Simulation summary

formula; symmetry; case; functional; remark; result
amorphous InGaZnO4; -; reaction Ga-O + HBr → Ga-Br + H-O of one molecule with one Ga-O bond, mean over 3 typical bonds; r2SCAN+rVV10; "this method missed its lab check on reaction energies; a learned potential made the glass; the search is unsure in glasses with a metal; at some sites the attacked bond doesn't fully break; at some sites it includes a lasting rearrangement of the glass"; reaction energy relative to the gas-phase molecule and the pristine glass (negative = exothermic) 1.46 eV
interstitial C near the interface of SiO2 on the polar faces of 4H-SiC (model 3); -; 0.6 Å into the amorphous SiO2 from interface 2, the C face, (000-1), of 4H-SiC against SiO2, bonded to 1 C + 1 O at charge +2, bonded to 1 C + 1 H + 2 Si at charge -2; HSE; "one site in one model; the defect moves or rebonds away from this site"; "net spin magnetic moment in charge state -2 0.00 Bohr magnetons; C–H bond length, the shortest bond of the C atom, in charge state -2 1.091 Å; net atomic charge on the C atom from IAO population analysis, charge state -2 -0.74 e"
bixbyite In2O3; Ia-3; Ru on In's site, charge +1, spin 1, on the In site with 6 O at a mean 2.18 Å, about Ci symmetry, nucleus: O with 1 Ru at 2.05 Å and 3 In at 2.19 to 2.25 Å, 2.05 Å from the atom with the most spin, mean of 2 alike; HSE; -; "¹⁷O HFC principal value A_ii (lowest in magnitude) 1.24 MHz; intermediate-magnitude principal value of the ¹⁷O hyperfine tensor 3.99 MHz; largest-magnitude principal value of the ¹⁷O hyperfine tensor -5.56 MHz; core-polarization contribution to the ¹⁷O isotropic hyperfine coupling constant 0.55 MHz"
gaseous GeCl3(NH2); -; name: aminotrichlorogermane; binary-encounter-Bethe (BEB) theory on G0W0 levels//ωB97X-D3(BJ); not checked against measurements; "total electron-impact ionization cross section at 12 eV 0.0926 Å²; total electron-impact ionization cross section at 15 eV 1.90 Å²; total electron-impact ionization cross section at 20 eV 5.68 Å²; total electron-impact ionization cross section at 30 eV 10.8 Å²; total electron-impact ionization cross section at 50 eV 14.9 Å²; total electron-impact ionization cross section at 70 eV 15.6 Å²"
(101)-oriented α-cristobalite SiO₂ with a single-silanol surface concentration of 4.9 × 10¹⁴ cm⁻²; -; "Sb atom (in C2H5OSb; bonded to O, and to O of the surface) of the adsorbed product of the step O-Sb(OEt)2* + H → O-Sb(OEt)* + EtOH (earlier: Sb(OEt)3 binds at O-H and loses OEt as EtOH), adsorbate coverage of 0.61 per nm²"; r2SCAN+rVV10; the product may have lower forms; "bond distance R(Sb–O) 1.96 Å; interatomic distance of the Sb-O bond (adsorbate to substrate) 1.98 Å; z − z(top heavy atom of the adsorbate-free surface) 1.5 Å"
amorphous In-Zn oxide (In:Zn = 1:5); -; "O atom (bonded to 4 Zn; 3.00 Å from the defect) at an O vacancy holding two H (charge +2; as one H on metal and a hydroxyl; the missing O was bonded to 4 Zn; nearest metals Zn at 1.9 Å, Zn at 2.0 Å, Zn at 2.2 Å, Zn at 2.4 Å and Zn at 2.7 Å)"; HSE06 on r2SCAN geometries; "such values missed their lab check; a learned potential made the glass"; ¹⁷O quadrupolar coupling constant C_Q -3.58 MHz
amorphous In-Ga mixed oxide with a molar In-to-Ga ratio of 1:5; -; "O atom (bonded to 3 Ga; 3.96 Å from the defect) at an O vacancy (charge 0; the missing O was bonded to 1 In and 2 Ga; nearest metals Ga at 1.3 Å, Ga at 1.4 Å, In at 2.6 Å, Ga at 3.3 Å and In at 3.7 Å)"; r²SCAN; "not checked against measurements; a learned potential made the glass; with the core hole its sign may differ"; "initial-state O 1s core-level shift (CLS) from the mean O binding energy in the defect-free film -0.02 eV; initial-state ΔBE(O 1s) vs. the same atom without the defect 0.10 eV"
Si-Si scission by OH⁻(aq) (Si model cluster: Si(SiH₃)₂(OH)-SiH₃); -; 4 additional explicit water molecules, 1 M etchant, associative mechanism; PBE0-D3(BJ)/SMD//B3LYP-D4; this method missed its lab check; Gibbs free energy of the product complex relative to the separated reactants at 25 °C -81.8 kJ mol⁻¹
outward migration of oxygen at the Co/Si-terminated (100) surface of CoSi; -; O overlayer of areal density 10.3 nm⁻² (8 atoms per cell), most weakly held atom rising from its optimal site 2.15 to 4.3 Å beneath the surface to its optimal site no more than 2.15 Å beneath it, remainder left adsorbed; rev-vdW-DF2; "not checked against measurements; not the effective barrier, as the route passes a lower minimum that would trap the atom"; E_TS − E_IS without zero-point energy 0.83 eV
CuAl2; I4/mcm; Mn-N pair (Mn on Cu's site and interstitial N), θ phase structure, 96-site supercell, 2.98 Å apart, sharing 2 host neighbours, N beside 4 Al; PBEsol on rescaled r2SCAN geometries; "not checked against measurements; the functionals find different magnetic states; may not be converged with the k-mesh"; E_b (positive if bound) -0.136 eV
rhombohedral barium titanium oxide; -; Co(Ba) center; r²SCAN; this charge state isn't settled; "Co–O nearest-neighbour bond length for charge +2 1.79 Å; off-center displacement of Co (charge state +2) 1.44 Å; Co–O nearest-neighbour bond length for charge 0 2.03 Å; off-center displacement of Co (charge state 0) 1.13 Å; Co–O nearest-neighbour bond length for charge -1 2.03 Å; off-center displacement of Co (charge state -1) 1.05 Å"
CH₃N(CH₂)CH₃(ads) → CH₃N(CH)CH₃(ads) + H(ads) on RuAl(110) with mixed Al/Ru termination; -; -; harmonic transition-state theory on RPBE//rev-vdW-DF2; -; "log₁₀ of the forward rate constant k_f (s⁻¹) at 200 °C 11.3; log₁₀ of the forward rate constant k_f (s⁻¹) at 300 °C 11.6; log₁₀ of the forward rate constant k_f (s⁻¹) at 400 °C 11.8; log10 of the reverse rate constant in s⁻¹ at 300 °C, per site at unit coverages 7.8"
beta-silicon nitride; -; Tc(Si) center, charge +2, spin 1/2, about Cs symmetry, nucleus: Tc with 4 N at 1.82 to 1.85 Å, part of the defect and with the most spin; r2SCAN on HSE06 geometries; -; Voronoi spin population of the atom 0.673 electrons
SiC (silicon carbide); #216; substitutional S on the C site at a perfect screw dislocation, Burgers vector 1/2⟨110⟩, line along ⟨110⟩, core structure: glide set, reconstructed with a double period, one defect per 12.3 Å of line; r²SCAN; this method missed its lab check in Si; "defect–dislocation binding energy at E_F = E_V + 0.28 eV, positive for attraction 0.85 eV; defect–dislocation binding energy at E_F = E_V + 1.72 eV, positive for attraction 1.86 eV"
NiSi (nickel monosilicide); #62; Ga randomly substituted for Si, c = 3.1/100 per lattice site, or 6% relative to Si sites only, static ions, directional average; r2SCAN + Kubo-Greenwood on PBEsol geometries; "the extrapolation to zero broadening is over 20% unsure; may be somewhat high, as the method gives the perfect crystal a resistivity too"; "residual (zero-temperature) resistivity 4.3 μΩ-cm; ratio of residual resistivity ρ_0 to defect content 1.4 μΩ cm per % of sites"
amorphous In-Zn mixed oxide with a molar In-to-Zn ratio of 2:1; -; "In atom (bonded to 5 O; to 6 O without the defect; 2.34 Å from the defect) at an O vacancy holding two H (charge +2; as one H on metal and a hydroxyl; the missing O was bonded to 4 In; nearest metals In at 2.1 Å, In at 2.3 Å, In at 2.3 Å, In at 2.7 Å and Zn at 3.7 Å)"; r²SCAN; "not checked against measurements; a learned potential made the glass; without the cell's charged background, about 0.2 eV higher per unit of positive charge; with the core hole its sign may differ"; "initial-state In 1s core-level shift (CLS) from the mean In binding energy in the defect-free film 0.18 eV; initial-state ΔBE(In 1s) vs. the same atom without the defect 0.15 eV"
interstitial boron just below the silicon-terminated (011) surface of PtSi; -; axes b < a < c, 1.3 B atoms/nm², most stable site up to 2.37 Å deep; BEEF-vdW on rescaled rev-vdW-DF2 geometries; "the same calculation in rev-vdW-DF2 missed its lab check on pure metals; a host atom moved far off its site; reference state: metastable, as a structure with a displaced host atom lies lower"; energy relative to the B adatom 0.42 eV
wurtzite AlN with Mg on 12.5% of the cation sites and Hf on 12.5% of the cation sites, with the dopants filling adjacent basal planes in turn; -; stress-free, Al36Mg6Hf6N48 cell, lowest unconstrained path found for polarization reversal in 48 formula units; DFT-LDA; not checked against measurements; polarization switching barrier 83.0 meV per formula unit
cubic strontium titanium oxide; #221; Co(Sr) center; HSE; "not converged with the cell's size; less sure for a partly filled d or f shell; a charge may not be stable; the host's gap is unsure; this method missed its lab check"; "ε(3+/2+) − E_v 0.09 eV; E_c − ε(3+/2+) 3.24 eV"
Ga vacancy near the interface of coherently strained Al₀.₅Ga₀.₅N on GaN(0001); -; 3.5 Å into the Al₀.₅Ga₀.₅N from interface 2, the N-face (000-1) of GaN against Al₀.₅Ga₀.₅N, site bonded to 4 N; r²SCAN; "one site in one model; one charge is only metastable; the defect moves or rebonds away from this site; a broken-symmetry spin state; the same calculation in HSE06 missed its lab check"; energy of the +2/+1 transition level relative to the valence-band edge of GaN -0.79 eV
hydroxylated monoclinic HfO₂(-111) surface (2.3 terminal OH/nm², 2.3 bridging OH/nm²); -; "O atom (in C7H12NOZr; bonded to H and Zr, and to Hf of the surface) of the adsorbed product of the step O-Zr(C5H5)(NMe2)2* + H2O → O-Zr(C5H5)(NMe2)(OH)* + HNMe2 (earlier: ZrCp(NMe2)3 binds at O-H and loses NMe2 as HNMe2), adsorbate coverage of 0.76 per nm²"; PBEsol ΔSCF on r2SCAN+rVV10 geometries; "its lab check passed, but had no case like this; the product may have lower forms"; "BE(O 1s) relative to E_vac of the surface prior to adsorption (single-line experimental calibration) 537.18 eV; O 1s chemical shift referenced to the substrate's own O 1s line 1.83 eV"
an N dangling bond (backed by three Ga) with S in place of the N near the interface of SiO2 on the polar faces of GaN; -; 1.1 Å into the GaN from interface 2, the N face, (000-1), of GaN against SiO2; HISS; "one site in one model; a metastable level in HSE06; the same calculation in HSE06 missed its lab check"; energy of the +1/0 transition level relative to the valence-band edge of GaN 0.77 eV
Zr-alloyed PbTiO₃ perovskite with 1 Zr on the Ti sublattice per 8 formula units; -; fully optimized at 0 GPa, space group P4mm, pseudocubic axes chosen so that a ≤ b ≤ c; PBEsol on r2SCAN+rVV10 geometries; "this method missed its lab check; functionals give different forms of the perovskite cell"; "a-axis high-frequency permittivity ε_∞ 7.15; ion-clamped dielectric constant along b 7.15; electronic (ion-clamped) permittivity along c 6.65"
cubic yttrium(III) oxide; #206; Hᵢ-Si(Y) pair, charge +1, spin 1/2, on the Y site with 6 O at a mean 2.28 Å, about C1 symmetry, nucleus: O with 1 H at 1.00 Å and 3 Y at 2.26 to 2.37 Å, 3.1 Å from the atom with the most spin; DD-PBE0 on HSE06 geometries; this charge is never the stable one; "Fermi contact hyperfine coupling a_iso of ¹⁷O -65.9 MHz; anisotropic ¹⁷O hyperfine coupling constant b (A∥ = a + 2b) -15.6 MHz; nuclear quadrupole coupling constant of ¹⁷O -6.75 MHz; Voronoi spin population of the atom 0.089 electrons"
amorphous phase of In-Ga-Zn-O with 3:1:1 cation stoichiometry; -; "Zn atom (bonded to 4 O; 2.66 Å from the defect) at an O vacancy (charge 0; the missing O was bonded to 1 In and 2 Ga; nearest metals In at 1.5 Å, Ga at 1.6 Å, Ga at 2.4 Å, Zn at 2.7 Å and In at 3.4 Å)"; HSE06 on r2SCAN geometries; "such values missed their lab check; a learned potential made the glass"; ⁶⁷Zn NQCC (C_Q) -15.8 MHz
amorphous In-Ga oxide (In:Ga = 3:1); -; In atom (bonded to 6 O at 2.12 to 2.26 Å), defect-free, quenched sample 5; r²SCAN; "such values missed their lab check, which had only other elements; a learned potential made the glass"; "quadrupole coupling constant C_Q of ¹¹⁵In -172 MHz; electric field gradient asymmetry parameter 0.57"
α-AlF₃(01-12) with one extra AlF₃ formula unit; -; reaction Al(en)* + 3 F* → AlF3(en)(g) (en = ethylenediamine) at the added Al atom (originally bonded to 5 F), 1.92 nm² supercell; HSE06-D3(BJ)//r2SCAN+rVV10; not checked against measurements; E_des(etch product) 4.05 eV
single Co adatom on 1 ML pseudomorphic Pd/Cu(111); -; -; r2SCAN+rVV10; "this method missed its lab check on metal adatoms; a lower site may have been missed; the adatom is metastable, as it's lower once it enters or rearranges the surface; the adatom is partly embedded, or the surface buckles under it; the added element's arrangement is assumed"; ΔE_ads from the free atom (negative = exothermic) -3.438 eV
monolayer MoS2, with one top S in 16 missing; -; reaction H2 → H* + H* (dissociative adsorption), cell area 1.40 nm²; r2SCAN+rVV10; "a much lower form of the product may exist; a structure isn't fully relaxed"; net change over the step in the simulation cell's out-of-plane dipole (positive outwards, initial surface to final surface, any gas-phase product removed) 0.25 e Å
bare Mo(110); -; "band of the rock of CH3 bonded to Mo and Si (the 2nd highest in wavenumber of 3 such; 2 modes per cell) at the reacting site after the step SiHMe3 → SiMe3* + H*, 1.1 nm² cell"; r2SCAN+rVV10; "such values missed their lab check in r2SCAN+rVV10; the product may have lower forms"; "lower end of the band's harmonic frequency range 742 cm^-1; highest harmonic frequency in the band 767 cm^-1"
amorphous Ga-Zn mixed oxide with a molar Ga-to-Zn ratio of 2:1; -; "Ga atom (neighbours O at 1.84, 1.89 and 2.14 Å; H at 1.80 Å; nearest metal Zn at 2.70 Å; 1.8 Å from the defect) with the most spin in its sphere at an O vacancy holding one H (charge 0; as H on metal; the missing O was bonded to 2 Ga and 1 Zn; nearest metals Ga at 1.8 Å, Zn at 2.0 Å, Ga at 2.4 Å, Ga at 2.6 Å and Zn at 3.2 Å)"; LAK on r2SCAN geometries; "a learned potential made the glass; it may ionize in a larger cell; this form is never the stable one in HSE06"; "s contribution to the local spin moment in the PAW sphere 0.126 electrons; spin-up minus spin-down p occupancy of the atom's PAW sphere 0.100 electrons; l = 2 spin population in the atom's PAW augmentation sphere 0.005 electrons"
dissociation of adsorbed Al(CH₃CH(CH₂)CH₃)2(EtCp) into Al(CH₃CH(CH₂)CH₃)(EtCp) and CH₃CH(CH₂)CH₃, both adsorbed, on Al-terminated NiAl(100); -; -; harmonic transition-state theory on RPBE//rev-vdW-DF2; "an adsorbate's ring lies on the surface, and has nearly left its metal; no saddle was found on the path"; log10 of the reverse rate constant in s⁻¹ at 300 °C, per site at unit coverages 4.5